First-principles data

| Crystal | Case | Theory | Remark | Result |
|---|---|---|---|---|
| AlN(10-10), with one NH2 on each top Al and one H on each top N | C atom (in C9H17N2Zr; bonded to 3 H and N; one of 4 alike) of the adsorbed product of the step N-H* + ZrCp(NMe2)3 → N-Zr(C5H5)(NMe2)2* + HNMe2, coverage 1.08 per nm² | PBEsol ΔSCF on r2SCAN+rVV10 geometries | its lab check passed, but had no case like this; the product may have lower forms | core-level C 1s binding energy (from the vacuum level of the adsorbate-free surface, calibrated to one measured line) 289.40 eV |
| dimerized (100) surface of Si₀.₅Ge₀.₅ with (2×1) periodicity and one chlorine atom adsorbed on each dimer atom | C atom (in C2H5; bonded to 3 H and C) of reacted ZnEt2 (split into C2H5ClZn (with Cl from the slab, on Cl) and C2H5 (on Ge)), surface coverage 0.82 nm⁻² | PBEsol ΔSCF on r2SCAN+rVV10 geometries | its lab check passed, but had no case like this; one random arrangement of the alloy; other products may be lower | core-level C 1s binding energy (from the vacuum level of the adsorbate-free surface, calibrated to one measured line) 289.72 eV |
| hydroxylated anatase TiO₂(001) surface (4.7 terminal OH/nm²) | C atom (in C8H26N4Zr; bonded to 3 H and N; one of 8 alike) of reacted Zr(NMe2)4 (turned into C8H26N4Zr (with H2 from the slab, on O)), surface coverage 0.78 nm⁻² | r2SCAN ΔSCF on r2SCAN+rVV10 geometries | its lab check passed, but had no case like this; the real surface's full reconstruction is left out; other products may be lower | core-level C 1s binding energy (from the vacuum level of the adsorbate-free surface, calibrated to one measured line) 291.20 eV |
| Al₂O₃ (amorphous, 7.2 surface OH per nm²) | C atom (bonded to 2 H and 2 C; C-C 1.53 to 1.54 Å) of intact adsorbed BuPO3H2, surface coverage 0.45 nm⁻² | r2SCAN ΔSCF on r2SCAN+rVV10 geometries | its lab check passed, but had no case like this; one small patch, and a learned potential made the glass; the surface is metastable, as it has a lower form | core-level C 1s binding energy (from the vacuum level of the adsorbate-free surface, calibrated to one measured line) 290.55 eV |
| bare 4H-polytype SiC(112̄0) | C atom (in C5H7O2; bonded to O and 3 C; one of 2 alike) of reacted acetylacetone (enol) (split into C5H7O2 (on C and Si) and H (on C)), surface coverage 0.93 nm⁻² | PBEsol ΔSCF on r2SCAN+rVV10 geometries | other products may be lower | core-level C 1s binding energy (from the vacuum level of the adsorbate-free surface, calibrated to one measured line) 291.23 eV; core-level C 1s binding-energy shift (relative to the substrate's own line) 3.13 eV |
| (101) surface of α-cristobalite SiO₂ with a single-silanol density of 4.9 nm⁻² | C atom (in C6H18ClGaSbSi2; bonded to 3 H and Si; one of 6 alike) of the adsorbed product of the step O-GaCl2* + Sb(SiMe3)3 → O-GaCl(Sb(SiMe3)2)* + SiMe3Cl (earlier: GaCl3 monomer binds at O-H and loses Cl as HCl), surface coverage 0.61 nm⁻² | r2SCAN ΔSCF on r2SCAN+rVV10 geometries | its lab check passed, but had no case like this; the product may have lower forms; less sure, as electrons probably drifted into a level that the hole pulls down | core-level C 1s binding energy (from the vacuum level of the adsorbate-free surface, calibrated to one measured line) 289.61 eV |
| bare β-Si3N4(0001) | C atom (in C6H14NSi; bonded to 2 H and C, and to Si of the surface; C-C 1.54 Å, C-surface Si 1.89 Å) of reacted SiH3(NiPr2) (split into C6H14NSi (on N and Si), H (on Si) and 2 × H (on N)), coverage 0.67 per nm² | r2SCAN ΔSCF on r2SCAN+rVV10 geometries | its lab check passed, but had no case like this; the surface is metastable, as it has a lower form; other products may be lower | core-level C 1s binding energy (from the vacuum level of the adsorbate-free surface, calibrated to one measured line) 289.29 eV |
| fluorinated monoclinic HfO₂(1̄11) surface (18.3 F/nm²) | C atom (in CH4, which has no bond to the surface; bonded to 4 H) of reacted AlHMe2 (split into CH3Al (on F) and CH4 (with no bond to the surface)), surface coverage 0.76 nm⁻² | HSE06 ΔSCF on r2SCAN+rVV10 geometries | its lab check passed, but had no case like this; the surface is metastable, as it has a lower form; other products may be lower | core-level C 1s binding energy (from the vacuum level of the adsorbate-free surface, calibrated to one measured line) 290.79 eV |
| clean, symmetrically dimerized (2×1) diamond(100) surface | C atom (in C2H3O2; bonded to 2 O and C, and to C of the surface) of reacted acetic acid (split into C2H3O2 (on C) and H (on C)), surface coverage 0.99 nm⁻² | PBEsol ΔSCF on r2SCAN+rVV10 geometries | other products may be lower | core-level C 1s binding energy (from the vacuum level of the adsorbate-free surface, calibrated to one measured line) 293.18 eV; core-level C 1s binding-energy shift (relative to the substrate's own line) 2.12 eV |
| Mo(110) surface with a 1/2 ML (2×1) oxygen overlayer in threefold sites | C atom (in C12H10Co2O6; bonded to O and Co; one of 5 alike) of reacted dicobalt hexacarbonyl tert-butylacetylene (rearranged), surface coverage 0.55 nm⁻² | RPBE ΔSCF on r2SCAN+rVV10 geometries | its lab check passed, but had no case like this; other products may be lower | core-level C 1s binding energy (from the Fermi level, calibrated to one measured line) 286.51 eV |
| uncovered (0001) face of ruthenium | C atom (bonded to 3 H and C, and to Ru of the surface) of intact adsorbed Ru(acac)3, surface coverage 0.63 nm⁻² | PBEsol ΔSCF on r2SCAN+rVV10 geometries | its lab check passed, but had no case like this; partly dissociated, with a bond stretched by over 18% | core-level C 1s binding energy (from the Fermi level, calibrated to one measured line) 284.90 eV |
| bare Ge(100), with buckled dimers (p(2×2)) | C atom (bonded to 2 H and 2 C; one of 2 alike) of intact adsorbed Ru(EtCp)2, coverage 0.78 per nm² | PBEsol ΔSCF on r2SCAN+rVV10 geometries | its lab check passed, but had no case like this; partly dissociated, with a bond stretched by over 18% | core-level C 1s binding energy (from the vacuum level of the adsorbate-free surface, calibrated to one measured line) 290.03 eV |
| hydroxylated m-ZrO₂(1̄11) surface with terminal OH, bridging OH and H₂O coverages of 2.3, 2.3 and 2.3 nm⁻² | C atom (in C2H5Zn; bonded to 2 H, C and Zn) of the adsorbed product of the step O-H* + ZnEt2 → O-ZnEt* + C2H6, surface coverage 0.75 nm⁻² | r2SCAN ΔSCF on r2SCAN+rVV10 geometries | its lab check passed, but had no case like this; the product may have lower forms | core-level C 1s binding energy (from the vacuum level of the adsorbate-free surface, calibrated to one measured line) 288.48 eV |
| hydroxylated β-Ga₂O₃(010) surface with 5.8 terminal and 5.8 bridging OH groups per nm² | C atom (in C9H21O3Ti; bonded to 3 H and C; one of 6 alike) of the adsorbed product of the step O-H* + Ti(OiPr)4 → O-Ti(OiPr)3* + iPrOH, surface coverage 0.73 nm⁻² | PBEsol ΔSCF on r2SCAN+rVV10 geometries | its lab check passed, but had no case like this; the product may have lower forms | core-level C 1s binding energy (from the vacuum level of the adsorbate-free surface, calibrated to one measured line) 289.79 eV |
| uncovered (111) face of iridium | C atom (bonded to H and 2 C, and to Ir of the surface; one of 3 alike) of intact adsorbed HfCp(NMe2)3, surface coverage 0.98 nm⁻² | PBEsol ΔSCF on r2SCAN+rVV10 geometries | its lab check passed, but had no case like this; partly dissociated, with a bond stretched by over 18% | core-level C 1s binding energy (from the Fermi level, calibrated to one measured line) 283.81 eV |
| uncovered (110) face of tungsten | C atom (in CH3; bonded to 3 H, and to 3 W of the surface) of the adsorbed product of the step GaMe3 → GaMe2* + Me*, surface coverage 0.88 nm⁻² | PBEsol ΔSCF on r2SCAN+rVV10 geometries | its lab check passed, but had no case like this; the product may have lower forms | core-level C 1s binding energy (from the Fermi level, calibrated to one measured line) 284.56 eV |